a-InGaZnO₄ (cooling rate 3 K/ps), In atom (bonded to 5 O; to 6 O without the defect; 3.77 Å from the defect) at an O vacancy holding two H (charge +2; as one H on metal and a hydroxyl; the missing O was bonded to 2 In, 1 Ga and 1 Zn; nearest metals Ga at 1.9 Å, Zn at 2.1 Å, In at 2.3 Å, In at 2.5 Å and Zn at 3.3 Å); LAK on r2SCAN geometries (remark: such values missed their lab check, which had only other elements; a learned potential made the glass); indium-115 quadrupolar coupling C_Q: 305 MHz